First-principles data

vdW-DF2 predicts that Mo(C6H6)2 adsorbed on Ru(0001), with a full layer of H in fcc hollows (coverage 0.99 per nm², intact) (remark: not checked against measurements) has an adsorption energy (negative if bound) of -0.99 eV. rev-vdW-DF2 predicts that CO adsorbed on Rh(111) (remark: this method missed its lab check) has an adsorption energy E_ads (negative = bound) of -2.10 eV and a ΔEf (vs. CH₄(g), H₂O(g), H₂(g)) of 0.65 eV. HSE06-D3//r2SCAN+rVV10 gives WF6 adsorbed on hydroxylated monoclinic ZrO2(-111), with 4.5 bridging OH per nm² (coverage 0.75 per nm², intact) (remark: not checked against measurements; a bond of the surface opens) an adsorption energy (negative if bound) of -2.88 eV. r2SCAN+rVV10 predicts that atomic F adsorbed on α-cristobalite SiO2(101) with 2.4 OSiMe3 and 2.4 OH per nm² (coverage 0.61 per nm²) (remark: not checked against measurements; distant slab atoms move, so it may depend on the cell's size; one of several forms of this termination; at best metastable, as a reacted form is lower in r2SCAN+rVV10) has an adsorption energy (negative if bound) of -1.33 eV and an Ead referenced to 0.5 F₂ of -0.47 eV.